Σ77 (645)[11-2] symmetric tilt grain boundary in CsCl-type RhAl by RPBE (remark: not checked against measurements) => work of separation per unit area 2.51 J/m2
N(CH3)2 adsorbed on Si-terminated ZrSi2(021) (axes c < a < b) by rev-vdW-DF2 => shortest N–Si bond length between adsorbate and surface 1.85 Å, shortest N–Zr bond length between adsorbate and surface 2.42 Å, largest C-H bond length inside the adsorbate 1.11 Å, C-N bond length of the adsorbed species 1.48 Å
gaseous ZrF2(NH2), name: amidodifluorozirconium by binary-encounter-Bethe (BEB) theory on Hartree-Fock orbitals with an ωB97M-V threshold (remark: not checked against measurements; Hartree-Fock's electronic state may differ from DFT's) => 8 eV total electron ionisation (EI) cross-section 0.122 Å², 10 eV total electron ionisation (EI) cross-section 0.433 Å², 12 eV total electron ionisation (EI) cross-section 0.763 Å², 15 eV total electron ionisation (EI) cross-section 1.35 Å², 20 eV total electron ionisation (EI) cross-section 2.72 Å², 30 eV total electron ionisation (EI) cross-section 5.12 Å²
Ti2N (P42/mnm), interstitial Si by RPBE on r2SCAN geometries (remark: not checked against measurements; a lower, disordered structure isn't counted; it pushes an atom of N off its site) => solution energy of Si relative to bulk Si 2.92 eV
Ta (Im-3m), Pb substituting for Ta at the unstable stacking fault for 1/2[1-11] slip on (110) by r²SCAN => Bader charge of Pb at the site nearest the fault plane -0.90 e, distance between lead and its closest atom, for Pb on the site nearest the fault plane 2.932 Å, QTAIM charge of Pb at a site remote from the fault -0.90 e, shortest interatomic distance to Pb at a site far from the fault 2.965 Å, defect relaxation volume away from the fault, in the bulk-like region 5.3 Å^3
dissociation of adsorbed CH2CHCCH into adsorbed CH2CHCC and H on Ru(10-15) by harmonic transition-state theory on optB88-vdW//rev-vdW-DF2 (remark: the same calculation in rev-vdW-DF2 missed its lab check on barriers) => decadic logarithm of the forward rate coefficient in s⁻¹ at 200 °C 11.0, decadic logarithm of the forward rate coefficient in s⁻¹ at 300 °C 11.4, decadic logarithm of the forward rate coefficient in s⁻¹ at 400 °C 11.7, log10 of the reverse rate constant in s⁻¹ at 300 °C, per site at unit coverages 6.7, log10 γ at 300 °C, γ = reaction probability per gas-surface collision 0.0
gas-phase conversion of CrO2Cl2 to CrO2(HCOO)Cl via protonolysis by HCOOH with release of HCl by ωB97X-D3(BJ) => Δ_rS(298 K, 1 bar) -10.8 J/(mol K), ΣZPE(products) − ΣZPE(reactants) -12.5 kJ/mol
amorphous SiO2 with 4.1 OH per 100 Å² of surface, reaction O-H* + MoO2Cl2 → O-MoO2Cl* + HCl at a full inhibitor layer of dichlorodimethylsilane (bound by SiMe2Cl2 + H* → SiC2H6Cl* + HCl; 2.8 per nm²), 1.45 nm² cell, gas at 10 Pa by transition-state theory on r2SCAN+rVV10 (remark: not checked against measurements; one patch of a glass that a learned potential made; the slab has a lower form; with estimated vibrations) => Arrhenius E_a of the reaction from the adsorbed state at 400 °C 0.77 eV, log10 of the attempt frequency for reaction from the adsorbed state in s⁻¹ at 400 °C 11.8, log10 k_fwd (k_fwd in s⁻¹, adsorbed reactant) at 400 °C 6.1, common logarithm of the rate coefficient for the reverse process (per second) at 400 °C 11.3, log10 of the reaction probability at 400 °C -8.1
H migration (outward) at RuAl(100) (Al termination), 1.4 H atoms/nm², from its most stable site 2.15 to 4.3 Å deep to that up to 2.15 Å deep, no tunneling by r2SCAN+rVV10 + harmonic transition-state theory on rescaled rev-vdW-DF2 geometries and vibrations (remark: not checked against measurements) => log₁₀(k/s⁻¹) at 200 °C 11.1, log₁₀(k/s⁻¹) at 300 °C 11.5, log₁₀(k/s⁻¹) at 400 °C 11.7
Rh6Sn5B2 (P-62m), r2SCAN structure by HSE06 + Boltzmann transport with a constant relaxation time (remark: the same calculation in r2SCAN missed its lab check on Hall coefficients for a constant mean free path) => low-field ordinary Hall constant at 295 K for a field applied along the a direction (positive if hole-like) 1.86 ×10⁻¹⁰ m³/C, low-field ordinary R_H (295 K, H ∥ c) -2.75 ×10⁻¹⁰ m³/C, ordinary R_H at 295 K (low-field limit, directional average, negative if electron-like) 0.326 ×10⁻¹⁰ m³/C
hydroxylated MgO(111), with 13.1 bridging OH per nm², band of the Si-O stretch of O bonded to three Mg and Si (one mode per cell) at the reacting site after the step O-H* + SiMe3(NMe2) → O-SiMe3* + HNMe2, 0.9 nm² cell by GGA-PBEsol (remark: not checked against measurements; the product may have lower forms; rough, from few k-points) => infrared intensity per cell, sum of the two in-plane polarizations 0.0 km/mol
O in-diffusion at Si-terminated TaSi2(10-12), the most weakly bound atom of an adsorbed layer of 4.9 O atoms/nm² (5 per cell), with the others left on the surface, from its most stable site on the surface to that up to 2.15 Å deep by BEEF-vdW + harmonic transition-state theory on rescaled rev-vdW-DF2 geometries and vibrations (remark: not checked against measurements; the saddle leads to a state with a displaced host atom) => log₁₀(k/s⁻¹) at 200 °C -3.7, log₁₀(k/s⁻¹) at 300 °C -0.8, log₁₀(k/s⁻¹) at 400 °C 1.3